Calculated properties

[r2SCAN+rVV10] (0001) face of alpha-quartz SiO₂ bearing 9.7 fluorine atoms per square nanometer, etch step (*O)SiF3 + ClF3(g) → *OClF2 + SiF4(g) (ClF3 breaking the last Si-O back bond; once the site has reacted with 1 HF), 1.44 nm² cell (remark: this method missed its lab check on barriers; a higher saddle may lie on the way; a lower path may exist; the saddle covers only a later part of the step): activation energy from the adsorbed state = 1.59 eV, ETS (relative to separated reactants) = 1.29 eV, overall activation energy (maximum energy rise from any state to any later state, desorption included) = 1.59 eV